Computed values

Ca4SnTe5 (I4/mmm), at 1.5 GPa / hybrid DFT (HSE06) / calculated smallest valence-to-conduction band gap at the same k-point 0.918 eV